Computed values

compound  symmetry  system  functional  remark  result
bare W(110) slab  -  HfCl4 adsorbed on a full inhibitor layer of iodoethane (bound by EtI → C2H4* + I* + ½ H2; 2.7 per nm²), A = 1.48 nm² per cell  transition-state theory on r2SCAN+rVV10  not checked against measurements; with estimated vibrations  Arrhenius activation energy for molecular desorption (250 °C) 0.45 eV; log10 of the prefactor of molecular desorption in s⁻¹ at 250 °C 16.5; log10 of the molecular desorption rate constant in s⁻¹ at 150 °C 11.1; log10 of the molecular desorption rate constant in s⁻¹ at 250 °C 12.1; log10 of the molecular desorption rate constant in s⁻¹ at 350 °C 12.8
gas-phase reaction AlEtCl2 → AlHCl2 + C2H4  -  -  PBE0-D3(BJ)  not checked against measurements  reaction enthalpy ΔH_r at T = 298 K 144.6 kJ mol⁻¹; reaction entropy at 298 K and 1 bar 140 J/(mol K)
isolated Ge⁰–Cd⁰ atom pair  -  unrestricted formalism, lowest electronic state obtained  scalar-relativistic r2SCAN  -  N_α − N_β at R = 0.8 Å 0.00; N_α − N_β at R = 0.9 Å 0.00; N_α − N_β at R = 1 Å 2; N_α − N_β at R = 1.1 Å 2; N_α − N_β at R = 1.2 Å 2; N_α − N_β at R = 1.3 Å 2
N₂H₄ on clean amorphous InGaZnO₄  -  adsorbed without dissociation, 0.86/nm²  r2SCAN+rVV10  one small patch, and a learned potential made the glass  closest bonding distance of adsorbate N to surface Zn 2.09 Å; length of the shortest N-H···O H-bond, measured from the adsorbate H atom to the acceptor 1.81 Å; largest change in d(N–H) from the free to the adsorbed molecule 0.033 Å; largest change in N-N bond length on adsorption 0.014 Å
polar o-phase (Pca21) HfO₂ (110) film with 8 layers of metal ions and vacuum on both sides  -  ε_biaxial = -3%, bare slab, polar axis ∥ [001]  r2SCAN+rVV10  not checked against measurements; it may have no barrier to the lower form; only metastable; the k-mesh can miss a band edge  electron affinity E_vac − E_C (bulk E_C, avg. of both faces) 1.14 eV
monoclinic HfO₂ (P21/c) alloyed with Sn at 18.8% of the metal sites  -  cell and ions relaxed to zero stress, single Hf₂₆Sn₆O₆₄ SQS cell  r2SCAN+rVV10  -  mean Born dynamical charge of Sn 4.50 e; mean Born dynamical charge of Hf 5.11 e; mean Born dynamical charge of O -2.50 e
F on O's site in amorphous In-Zn oxide (In:Zn = 1:1)  -  -  HISS  a learned potential made the glass; not checked against measurements  σ(ΔE_rxn) over sites for filling V_O from ½F₂ (q = +2 → +1, E_F = E_C) 0.39 eV
(2×1) Si(100) with H on every dimer atom, one each  -  etch step (*Ge)2(*GeH)SiH + H(g) → (*Ge)(*GeH)SiH2 + *Ge• (H• breaking the Si-Ge back bond, from the Si side; Ge in place of three of the site's Si neighbours), surface area of 1.18 nm² per cell  HSE06-D3(BJ)//r2SCAN+rVV10 with a ωB97M-V cluster correction  not checked against measurements  E(product) − E(separated reactants) -1.17 eV
SnMe(NMe2)3 adsorbed on bare Cu(111)  -  coverage 0.67 per nm², intact  vdW-DF2  the same calculation in r2SCAN+rVV10 missed its lab check; at best metastable, as a reacted form is lower in r2SCAN+rVV10  adsorption energy (negative if bound) -1.42 eV
zinc-blende cadmium telluride  F4̄3m  Hᵢ, lowest-energy structure taken separately for each charge  HSE  not checked against measurements  (+/-) charge transition level above the VBM 1.35 eV; pressure coefficient of ε(+1/-1) − E_V -69 meV/GPa; shift per unit pressure of the (+1/-1) trap depth measured from the conduction band edge, E_C − E_T 155 meV/GPa
SiMe3(NHSiMe3) adsorbed on bare Pt(111)  -  coverage 0.94 per nm², reacted: split into Si2C5H16N (on Pt) and CH3 (on Pt), 1 Si-C bond opened  rev-vdW-DF2  the same calculation in r2SCAN+rVV10 missed its lab check; other products may be lower  reactive adsorption energy from the gas (negative if exothermic) -2.07 eV
tetragonal barium titanate  P4mm  Cu_Ba, chemical potentials referenced to the elemental phases  rev-vdW-DF2 with HSE06 band edges  the perfect host is probably unstable at 0 K; not checked against measurements  energy of defect formation with the Fermi level at the gap centre 6.73 eV; stable charge state q at midgap E_F 0.00 e
amorphous SiO₂ surface with an OH density of 4.1 nm⁻²  -  reaction O-H* + Zr(NMe2)4 → O-Zr(NMe2)3* + HNMe2 (Zr(NMe2)4 = tetrakis(dimethylamido)zirconium) at a full inhibitor layer of acetic acid (bound by AcOH + OH* → C2H3O2* + H2O; 3.4 per nm²), less one molecule per cell,, surface cell area 1.45 nm², p = 10 Pa  transition-state theory on ωB97M-V//r2SCAN+rVV10  not checked against measurements; from a constrained structure, not a true saddle; one patch of a glass that a learned potential made; the slab has a lower form; with estimated vibrations  Arrhenius activation energy at 250 °C, relative to the adsorbed state 0.16 eV; log10 of the first-order rate constant for reaction of the adsorbed species, in s⁻¹, at 250 °C 11.5; base-10 logarithm of the reverse rate coefficient in s⁻¹ at 250 °C -2.4; log10 of the reactive sticking probability at 250 °C -1.4
the gas-phase dissociative ionization e⁻ + Nb(NMe2) → Nb⁺ + NMe2 + 2 e⁻  -  -  B2GP-PLYP-D3(BJ)//ωB97X-D3(BJ)  not checked against measurements; an atom's spin-orbit lowering may be too small  thermochemical threshold E_th(0 K) 10.25 eV
shorted MIM capacitor with a wurtzite Al₀.₆₇Sc₀.₃₃N(0001) dielectric and Al(111) electrodes  -  8 cation planes thick, ordered alloy with zigzag chains of the rarer cation, fcc Al strained to fit the film, abrupt single-domain model, with 1/3 O added for each outermost cation at its top interface, polarized away from the top interface  PBEsol with a finer k-mesh on r2SCAN+rVV10 geometries  the same calculation in HSE06 missed its lab check; an electrode reconstructed  n-type SBH (polarization away from the interface) 1.52 eV; Φ_n (P pointing toward the interface) 0.75 eV; hole Schottky barrier height with polarization pointing away from the interface 1.05 eV; Schottky barrier for holes Φ_Bp (P toward the contact) 1.83 eV
N,N'-dimethylacetamidinate adlayer on the (0001) surface of ruthenium  -  1.02 nm² cell, Me-amd: N,N'-dimethylacetamidinate  optB88-vdW//rev-vdW-DF2  not checked against measurements; a forced packing, past saturation  average formation energy ΔE_form per adsorbed species at 4.9 adsorbates/nm², with gaseous CH₄, NH₃ and H₂ as references 4.12 eV; average formation energy ΔE_form per adsorbed species at 5.9 adsorbates/nm², with gaseous CH₄, NH₃ and H₂ as references 5.11 eV
Mo(110) with a (2×1) array of threefold-coordinated O adatoms at a coverage of 0.5 ML  -  HfCl4 adsorbed, A = 1.12 nm² per cell  rev-vdW-DF2//r2SCAN+rVV10  not checked against measurements  adsorption energy of the intact molecule, negative when bound -2.05 eV
reaction Mo(N(CH3)2)* + H* → Mo* + HN(CH3)2* on Si-terminated Mo5Si3(110)  -  -  harmonic transition-state theory on RPBE//rev-vdW-DF2  only an estimate, as no saddle converged  log10 of the forward rate constant in s⁻¹ at 200 °C, per site at unit coverages -4.4; log10 of the forward rate constant in s⁻¹ at 300 °C, per site at unit coverages -1.5; log10 of the forward rate constant in s⁻¹ at 400 °C, per site at unit coverages 0.6; log10(k_rev/s⁻¹) at 300 °C, per site at unit coverages 13.1
aqueous TaO(OH)₂-OTaO(OH)₂ + NH₃ reaction (Ta–O cleavage, Ta₂O₅ cluster model)  -  microsolvated by 3 extra waters, 1 mol/L etchant, metal binds the entering ligand first  LC-ωPBE-D3(BJ)/SMD//B3LYP-D4  this method missed its lab check; the metal has fewer neighbors than in many solids, so may react far more easily than its film; the metal may hold too few waters; ωB97M-V's barriers on metals are below measured ones; forms with a further bridge, which can be much lower, were left out  Gibbs energy of activation at 25 °C taken as the largest increase from the reactants or any preceding minimum 71.9 kJ mol⁻¹; per-bond log10 TST rate (rate in s⁻¹) for 1 M etchant at T = 25 °C 0.2
an O vacancy with added NH near the interface of amorphous Al2O3 on amorphous InGaZnO4  -  0.7 Å into the amorphous InGaZnO4 from interface 2  HSE  one site in one model  net spin magnetic moment in charge state +1 1 Bohr magnetons; largest atomic Hirshfeld spin population, on N, charge state +1 0.73 Bohr magnetons
Si dangling bond with two Si and one O back bonds near the interface of Si(001) with an Al₂O₃/SiO₂ stack  -  0.6 Å inside the Si from interface 1, where its top (001) surface meets SiO₂  HSE  one site in one model  net spin magnetic moment in charge state 0 1 Bohr magnetons; distance from the Si atom to its nearest bonded neighbor, O, in the 0 charge state 1.639 Å; IAO charge of the Si atom, charge state 0 0.53 e; largest atomic Hirshfeld spin population, on Si, charge state 0 0.57 Bohr magnetons
β-ZrF₄(100) with one extra ZrF₄ unit  -  reaction Zr(hfac)3* + F* → ZrF(hfac)3(g) at the added Zr atom (originally bonded to 6 F), surface area of 1.54 nm² per cell  HSE06-D3(BJ)//r2SCAN+rVV10  not checked against measurements; crowded by its periodic images  desorption energy (E_des) of the etch product 2.08 eV
InFCl + H⁻ channel of DEA to gaseous InHFCl  -  -  PBE0-D3(BJ)//ωB97X-D3(BJ)  not checked against measurements  thermochemical threshold E_th(0 K) 2.16 eV
substitutional Ni at a lattice site 2.2 Å below the stepped Rh(211) surface  -  -  rev-vdW-DF2  this method missed its lab check on pure metals  ΔE_subst with ferromagnetic Ni(s) as source and Rh(s) as sink 0.06 eV; E_seg (vs. equivalent site 4.5 Å deep, negative when this site is preferred) -0.16 eV